Task: estimate the DFT-PBE result for In$_4$Se$_3$ [Pnnm, #58].
Answer: enthalpy of formation -0.43 eV atom⁻¹

Q: What does r2SCAN-L give for BaHgS$_2$ [Pmc2$_1$, #26]?
A: The enthalpy of formation is -1.33 eV atom⁻¹.